According to ωB97M-V/SMD//B3LYP-D4, Al–N bond oxidation in Al(OH)₂(H₂O)-NH₂ (AlN cluster model) by aqueous Br₂ (3 further explicit waters, etchant at 1 mol/L, multistep oxidation) (remark: this method missed its lab check; a structure keeps a stray imaginary mode; includes the metal's uptake of water; the metal may hold too few waters) has an electronic energy of TS3 (Al-N bond cleavage) relative to the separated reactants of -33.7 kJ/mol.

According to ωB97M-V/SMD//B3LYP-D4, the aqueous cleavage of the Sn-O bond of Sn(OH)3-OSn(OH)3 (a cluster model of SnO2) by HO2⁻ (keeping its O-O bond) (3 further explicit waters, etchant at 1 mol/L, a path on which the metal first binds the new group) (remark: this method missed its lab check; no saddle was found, so a constrained structure stands in for it; includes the metal's uptake of water; the metal may hold too few waters; forms with a further bridge, which can be much lower, were left out) has an electronic energy of TS3 (Sn-O bond cleavage) relative to the separated reactants of -178.3 kJ/mol.

According to ωB97M-V/SMD//B3LYP-D4, the aqueous cleavage of the Si-N bond of Si(NHSiH3)F2-NHSiH3 (a cluster model of silicon nitride) by HF (3 further explicit waters, etchant at 1 mol/L, associative path) (remark: this method missed its lab check) has a third-transition-state electronic energy ΔE measured from the isolated reactants (Si–O bond making) of -54.6 kJ/mol.